| formula | system | method | minimum O(molecule)–Ti(surface) distance [Å] | z(Ru, precursor) − z(top heavy atom, undisturbed layer) [Å] | net charge of the adsorbed molecule by Bader charge analysis [e] |
|---|---|---|---|---|---|
| clean TiN(100) | tricarbonyl(trimethylenemethane)ruthenium adsorbed on a full inhibitor layer of benzaldehyde (bound by benzaldehyde → benzaldehyde*; 2.2 per nm²), less one molecule per cell,, A = 1.78 nm² per cell | r²SCAN+rVV10 | 2.34 | 0.4 | -0.09 |